Simulation summary

We ran PBEsol+SOC on L12 Pt3In and found that its resistivity rise at 300 K is 0.35 % per K, its resistivity at 77 K is 6.2 μΩ cm, its resistivity of 8nm wire along best of three axes at 300 K is 44 μΩ cm, its current weighted mean free path at 300 K is 4.3 nm, its Drude lifetime at 300 K is 11 fs and its electronic thermal conductivity by Wiedemann Franz at 300 K is 24 W/(m K).
When Hf2V3Co (R-3m, #166) is calculated with PBEsol+SOC, the resistivity rise at 300 K is 0.37 % per K, the resistivity at 77 K is 5.9 μΩ cm, the resistivity of 8nm wire along best of three axes at 300 K is 53 μΩ cm, the current weighted mean free path at 300 K is 4.6 nm, the Drude lifetime at 300 K is 15 fs and the electronic thermal conductivity by Wiedemann Franz at 300 K is 16 W/(m K).
We ran PBEsol+SOC on Ca2PdPt2 (Immm, #71) and found that its resistivity rise at 300 K is 0.35 % per K, its resistivity at 77 K is 3.2 μΩ cm, its resistivity of 8nm wire along best of three axes at 300 K is 30 μΩ cm, its current weighted mean free path at 300 K is 18 nm, its Drude lifetime at 300 K is 26 fs and its electronic thermal conductivity by Wiedemann Franz at 300 K is 43 W/(m K).
When HfTa2 (P6_3/mmc, #194) is calculated with DFT (r2SCAN), the resistivity rise at 300 K is 0.34 % per K, the resistivity at 77 K is 28 μΩ cm, the resistivity of 8nm wire along best of three axes at 300 K is 130 μΩ cm, the current weighted mean free path at 300 K is 1.0 nm, the Drude lifetime at 300 K is 3.6 fs and the electronic thermal conductivity by Wiedemann Franz at 300 K is 5.6 W/(m K).